DFT results

Q: What does PBEsol+DMFT give for nickel-site cobalt (site 3 of 4) in MnFe4PdNi4 (P4mm, no. 99) (25% Co)?
A: The maximum PM-phase persistent d-shell moment is 3.426 μB and the largest instantaneous d-shell magnetic moment is 3.605 μB.

Task: estimate the r²SCAN result for a neutral missing tantalum atom in TaFePt2 (I4/mmm, no. 139) (36-atom cell, from the pure elements).
Answer: formation energy E_f 2.8 eV

Task: estimate the DFT-LDA result for a neutral missing bromine atom in a sheet of scandium oxide bromide (ScOBr) (24-atom cell, from the pure elements) (remark: doubtful: it includes the strain energy of another functional's geometry).
Answer: formation energy E_f 4.2 eV

Q: What does r2SCAN+D3(BJ) give for sulfur-site selenium (site 6 of 8) in Hf2ZrTaS8 (Cm, no. 8) (1 in 16)?
A: The density of states N(E) averaged over approximately EF ± 0.4 eV is 0.277 states/eV per atom.

Task: estimate the HSE result for the (100) surface plane of BaMgAsF (P4/nmm, no. 129) (6.5 Å film).
Answer: computed VBM–CBM gap 1.5 eV

Q: What does GGA-PBEsol give for V8Ga2PbSi (I4/mmm)?
A: The density of states N(E) averaged over approximately EF ± 0.4 eV is 0.766 states/eV per atom and the V4GaPb–V4GaSi mixing energy (P4/mmm endmembers as reference) is 45.27 meV/atom.

Q: What does PBEsol+SOC give for the (110) surface plane of MnNi2Zn (Fm-3m, no. 225) (4.0 Å film)?
A: The density of states N(E) averaged over approximately EF ± 0.2 eV is 0.483 states/eV per atom, the largest on-site spin moment is 3.866 μB and the largest magnitude of the atomic orbital moment μL is 0.024 μB.

Q: What does r²SCAN give for the (010) surface plane of MgY2HfO6 (P21/c, no. 14) (8.5 Å film)?
A: The ionization energy is 6.0 eV.

Task: estimate the HSE result for the (11-20) surface plane of Y2ScAlO6 (R-3, no. 148) (8.2 Å film).
Answer: computed VBM–CBM gap 5.1 eV

Q: What does HSE give for tin-site silver in kesterite-type copper zinc tin sulphide (1 in 4)?
A: The computed largest energy gap near the Fermi level is 0.957 eV and the computed energy of the lowest unoccupied state relative to the highest occupied state is 0.000 eV.

Task: estimate the GGA-PBEsol result for Hf7PdN8 (Cm, no. 8) (far pair) (remark: doubtful: a label or description may not fit the structure that was computed).
Answer: density of states N(E) averaged over approximately EF ± 0.4 eV 0.235 states/eV per atom and pair association energy (negative favors association) -0.481 eV

Q: What does r²SCAN give for Hf5AgSn3 (P63/mcm, no. 193)?
A: The density of states N(E) averaged over approximately EF ± 0.4 eV is 0.636 states/eV per atom.

Q: What does r2SCAN+rVV10 give for a two-dimensional crystal of SnAt2?
A: The computed largest energy gap near the Fermi level is 1.856 eV and the computed energy of the lowest unoccupied state relative to the highest occupied state is 1.856 eV.

Q: What does HISS give for the (001) surface plane of Gd2SCl4 (C2/c, no. 15) (10.3 Å film)?
A: The magnetic moment per atom is 2.0 Bohr magnetons per atom.

Q: What does r²SCAN give for Fe substituting for Pt in BaPt2 (Fd-3m) (1 in 16)?
A: The density of states N(E) averaged over approximately EF ± 0.4 eV is 0.494 states/eV per atom, the spin polarization near EF is -19.06 %, the net spin magnetic moment per cell is 2.777 μB and the largest on-site spin moment is 3.205 μB.

Task: estimate the HISS result for the (100) surface plane of Pt5Sn (C2/m, no. 12) (16.7 Å film) (remark: doubtful: it includes the strain energy of another functional's geometry).
Answer: surface energy σ 1.9 J/m²